Calculated properties

1. AuScTe₃ (Pnma): r²SCAN+rVV10 density 6.97 g/cm³, energy above competing phases 76 meV/atom, cohesive energy 3.79 eV/atom, states at Fermi level 0.19 per eV per atom
2. ZnNb₂Te₄ (F4̄3m): r²SCAN+rVV10 density 6.63 g/cm³, cohesive energy 4.00 eV/atom, states at Fermi level 0.472 per eV per atom